Simulation summary

Ta4NbTe4 (I4/m)
functional: PBEsol
bulk elastic modulus: 101 GPa

SrMgPd4Sn2 (R-3m)
functional: PBEsol
C33: 77.90 GPa
C44: 29.50 GPa
νH: 0.320
longitudinal wave velocity of the polycrystalline aggregate: 3.852 km/s
isotropic aggregate VS: 1.982 km/s
θD from elastic constants: 245.2 K

beta-CeZnPO, nitrogen atom occupying an oxygen lattice site, on 1 of 8 sublattice sites
functional: r²SCAN
mean density of states in a window of roughly ±0.4 eV centred on EF: 0.401 states/eV per atom
DOS spin polarization near EF: 95.79 %
cell spin magnetic moment: 7 μ_B
largest single-site spin moment (m_max): 0.872 μ_B

CaPd4P2 (P42/mnm), Sc substituting for Ca, 1 in 4
functional: PBEsol
substitution energy E_sub: 0.1 eV

MnNi5, (10-10) film, about 7 Å thick ({11-20} on the underlying hexagonal axes), with Pt for the outermost Ni
functional: HISS
mean density of states in a window of roughly ±0.2 eV centred on EF: 0.206 states/eV per atom
DOS spin polarization near EF: -8.32 %
largest single-site spin moment (m_max): 4.176 μ_B

Sn2Ge3S2Se3 (Cm)
functional: MACE-MPA-0 (machine-learned potential)
atomic volume: 24 Å^3/atom

Hf3VS4Se4 (Pm), phosphorus atom occupying a selenium lattice site (site 3 of 4), 25% P-doped
functional: HSE06+D3(BJ)
cell spin magnetic moment: 0.003 μ_B
largest single-site spin moment (m_max): 0.195 μ_B

Zr3NbGa2C2 (P3m1), (11-20) surface, 8.1 Å film
functional: PBEsol
computed band-gap energy: 0.0 eV

Y4Ga3Al (Pmm2), neutral aluminum-on-yttrium antisite (next to 2 Al and 5 Ga), 32 atoms per supercell
functional: LDA
mean density of states in a window of roughly ±0.4 eV centred on EF: 0.807 states/eV per atom

CeGa2 (P6/mmm)
functional: SevenNet-0 (machine-learned potential)
atomic volume: 22 Å^3/atom

Ta2W2S3Se5 (Cm)
functional: rev-vdW-DF2
computed band-gap energy: 0.0 eV

Sc2TiRu3Si3 (Cm), antimony atom occupying a silicon lattice site (next to 3 Ru, 4 Sc and 2 Ti), on 1 of 9 sublattice sites
functional: r²SCAN
mean density of states in a window of roughly ±0.4 eV centred on EF: 0.402 states/eV per atom

Pt2CuAl (P4/mmm), silver atom occupying a copper lattice site, on 1 of 8 sublattice sites
functional: r²SCAN+rVV10
substitution energy E_sub: 0.9 eV

AlBiSe (P21/m), 2D sheet, 1 layer thick
functional: r²SCAN+D3(BJ)
electron affinity: 3.0 eV

MoBiO4 (Pnc2)
functional: PBEsol
DOS spin polarization near EF: 38.84 %
largest single-site spin moment (m_max): 0.504 μ_B

Ti7AlO12 (P1)
functional: r²SCAN
mean density of states in a window of roughly ±0.4 eV centred on EF: 0.388 states/eV per atom
DOS spin polarization near EF: 76.20 %
largest single-site spin moment (m_max): 0.943 μ_B

(100)-oriented Ir3Zn7 surface (C2/m), thickness t = 13.3 Å
functional: HSE06
mean density of states in a window of roughly ±0.2 eV centred on EF: 0.236 states/eV per atom

Hf2Pt2GaBi (I-42d)
functional: r²SCAN+D3(BJ)-ATM
atomic volume: 21 Å^3/atom

CaLa2Ni4Ga2 (C2/m), (010) surface, 8.3 Å film
functional: HSE06
vacuum work function: 3.1 eV

Sr2PtNi3Sb4 (P-4m2), neutral nickel monovacancy (4-fold site), 30 atoms per supercell
functional: PBEsol+DMFT
largest long-lived d-shell local moment in the paramagnetic state: 0.125 μ_B
max. instantaneous d moment: 0.980 μ_B

tetragonal PtS, magnesium atom occupying a platinum lattice site, 25% Mg-doped
functional: GLLB-SC
computed largest Eg near the Fermi energy: 1.086 eV
computed energy separation between the highest filled and lowest empty states: 1.086 eV
experiment: undoped PtS (P42/mmc): optical gap = 0.8 eV (298 K)

Ga6Al2P5As3 (Pm), neutral phosphorus self-interstitial, 32-atom supercell, elemental reference states
functional: MS2
remark: doubtful: it includes the strain energy of another functional's geometry
E_form: 3.3 eV

SnGeSb4Te8 (C2/m)
functional: r²SCAN+rVV10
directional harmonic mean hole mass ⟨1/mh*⟩⁻¹: 0.082 m₀

Cu2P, film, in (111) orientation,, approximately 12 Å thick
functional: HISS+SOC
vacuum work function: 5.1 eV